According to DFT-PBEsol, Zn5Hg2S5Te2 (space group R3m) has a formation energy from the elements of -0.47 eV per atom.
At the DFT-HSE06 level, BaNa4P2 (space group R-3m) shows a formation energy from the elements of -0.59 eV per atom.
At the DFT (LDA) level, V2TeSe3 (space group P-3m1) (remark: doubtful: it includes the strain energy of another functional's geometry) shows a formation energy from the elements of -0.59 eV per atom.
At the DFT (LDA) level, ScGeTe (space group P4/nmm) shows a formation energy from the elements of -0.89 eV per atom.